Computed values

lithium fluoride (LiF) (space group #225), under [110] uniaxial tensile stress
functional: r2SCAN
bond distance r_Li–F (bond with the largest elongation, ε$_{tensile}$ = 12.5%): 2.123 Å